The (101̄1) face of rhombohedral La₄InGa₂ (space group R3̄m) (13.4 Å film) was studied in r2SCAN+SOC, where its calculated band gap equals 0.00 eV.
Within HSE06 hybrid DFT, the (101̄0) face of hexagonal YRu₂ (space group P6₃/mmc) (9.0 Å film) is found to have a calculated band gap of 0.00 eV. Measurements on bulk YRu2 (C14, P63/mmc) find a band gap of 0 eV (a metal, no gap).